compound	space group	case	theory	calculated band gap [eV]
Pb2 S3 Se1 Sn2 (10$\bar{1}$0)	No. 166	t$_{film}$ = 4.8 Å	HISS	0.95
Mo2 V1 (0 0 1)	No. 139	t$_{film}$ = 9.2 Å	HISS	0.00
CoPtNi3	I4mm	-	TM	0.00
Co2 Cu1 Ni2	-	(10$\bar{1}$0) surface slab, around 8 Å in thickness, indices relative to the ordered structure's axes, outermost Ni exchanged for Pd	DFT-HSE06	0.00
ScHfSn	-	(100) film, about 8 Å thick ({110} on the underlying tetragonal axes), with Ti for the outermost Sc	DFT-r2SCAN	0.00
In1 Se3 Y1	No. 11	-	DFT-HSE06	2.28
As2 Sb4 Se1 Te3	No. 8	-	HSE06+D3(BJ)	0.00
Fe2 Te1	No. 164	free-standing 2D crystal, 1 monolayer	HSE06+D3(BJ)	0.00
Cd6 S2 Se3 Te1 (10$\bar{1}$0)	No. 157	t$_{film}$ = 12.9 Å	DFT-PBEsol	1.37
In1 Mg1 Pt2	-	(100) surface slab, thickness ≈ 8 Å, indexed as {110} in the underlying tetragonal cell, Sn substituted for the outermost In	DFT-HSE06	0.00
Fe2 Ni1 Pd3	-	(100) surface slab, thickness ≈ 12 Å, indexed as {112} in the underlying tetragonal cell, Mn substituted for the outermost Fe	DFT-HSE06	0.00
Al1 Fe2 Si1	No. 123	-	HISS	0.00